tetragonal Mg6AuGa(100) surface (I4/mmm), 9.8 Å film by HSE06 → electronic DOS in a window of about ±0.2 eV centered on the Fermi energy 0.308 states/eV per atom
W2SSe2Te (P3m1), neutral Se vacancy (site 1 of 2), 24-atom cell, from the pure elements by HSE06+D3(BJ) (remark: doubtful: it includes the strain energy of another functional's geometry) → formation energy E_f 3.9 eV
Ag2HgSiSSe3 (Cm) by HSE03+SOC → calculated largest energy gap near the Fermi level 0.838 eV, calculated energy gap between occupied and unoccupied states 0.838 eV
cubic ZrS2(001) surface (Fd-3m), 12.9 Å film by HSE06 → avg. NN distance rNN 2.502 angstrom, separation of the film's two opposite outermost atomic planes 10.81 angstrom, shortest interatomic distance 2.439 angstrom
triclinic Sn5SiGe6 (P1), Pb_Sn (next to 3 Ge and 1 Sn), 1 in 10 by PET-MAD-S 1.6 (machine-learned potential) → substitutional energy 0.4 eV
Sn5BiSb4 (Fmmm) by SG4 → electronic DOS in a window of about ±0.4 eV centered on the Fermi energy 0.523 states/eV per atom
tetragonal Zr2PtSi2(100) surface (P4/mbm), 9.5 Å film by PET-OMat-S (machine-learned potential) → surface energy γ 1.8 J m⁻²
rhombohedral Sc3VO6 (R-3), Hf_V (site 2 of 2), 1 in 4 by r2SCAN+rVV10 → total spin moment ms of the cell 7 Bohr magnetons, largest on-site spin moment 2.051 Bohr magnetons